According to DFT-PBEsol, ferroelectric orthorhombic zirconia (+3% (100) biaxial strain, out-of-plane dimension fixed) (remark: doubtful) has an electron effective mass of 1.77 electron masses.